Computed values

Within r²SCAN, the 119Sn Mössbauer resonance in Ce1 Ni1 Sn2 (Cmcm) is found to have an average isomer shift relative to CaSnO₃ or SnO₂ of 1.78 mm/s. The 119Sn Mössbauer resonance in Au3 Pt1 Sn6 (P2₁/c) was studied in r²SCAN, where its average isomer shift relative to CaSnO₃ or SnO₂ equals 2.32 mm/s. The 119Sn Mössbauer resonance in Mg6 Pd2 Sn1 (Immm) was studied in r²SCAN, where its average isomer shift relative to CaSnO₃ or SnO₂ equals 1.96 mm/s. The 119Sn Mössbauer resonance in Na2 Sn3 Zn1 (Cm) was studied in r²SCAN, where its average isomer shift relative to CaSnO₃ or SnO₂ equals 2.17 mm/s. The 119Sn Mössbauer resonance in Ir3 Sn7 (Im-3m) was studied in r²SCAN, where its average isomer shift relative to CaSnO₃ or SnO₂ equals 1.92 mm/s. Within r²SCAN, the 119Sn Mössbauer spectrum of La2Ga3Sn3 (Pmmm) is found to have an average isomer shift relative to CaSnO₃ or SnO₂ of 2.29 mm/s. Within r²SCAN+rVV10, the 119Sn Mössbauer resonance in Ag1 Bi1 Se4 Sn2 (P2/m) is found to have an average isomer shift relative to CaSnO₃ or SnO₂ of 3.64 mm/s. Within r²SCAN+rVV10, the 119Sn Mössbauer spectrum of Sn3GeTe4 (P4/mmm) is found to have an average isomer shift relative to CaSnO₃ or SnO₂ of 3.45 mm/s. Within r²SCAN, the 119Sn Mössbauer resonance in Eu1 Na1 Pd2 Sn4 (Amm2) is found to have an average isomer shift relative to CaSnO₃ or SnO₂ of 2.13 mm/s. The 119Sn Mössbauer spectrum of CoPdSn4 (R-3m) was studied in r²SCAN, where its average isomer shift relative to CaSnO₃ or SnO₂ equals 1.93 mm/s. Within r²SCAN, the 119Sn Mössbauer resonance in In1 Ni2 Sn4 Y4 (C2/m) is found to have an average isomer shift relative to CaSnO₃ or SnO₂ of 1.75 mm/s. Within r²SCAN, the 119Sn Mössbauer resonance in Au1 La2 Sn8 (P4/mmm) is found to have an average isomer shift relative to CaSnO₃ or SnO₂ of 2.59 mm/s. The 119Sn Mössbauer resonance in N2 Sn3 Sr7 (Cmmm) was studied in r²SCAN, where its average isomer shift relative to CaSnO₃ or SnO₂ equals 1.97 mm/s. Within r²SCAN, the 119Sn Mössbauer resonance in Cu1 Sn2 V1 (P4/nmm) is found to have an average isomer shift relative to CaSnO₃ or SnO₂ of 1.98 mm/s. The 119Sn Mössbauer resonance in Ag6 La1 Sn6 (Immm) was studied in r²SCAN, where its average isomer shift relative to CaSnO₃ or SnO₂ equals 2.39 mm/s. Within r²SCAN, the 119Sn Mössbauer resonance in Pd2 Sn3 Sr3 (C2/m) is found to have an average isomer shift relative to CaSnO₃ or SnO₂ of 2.07 mm/s.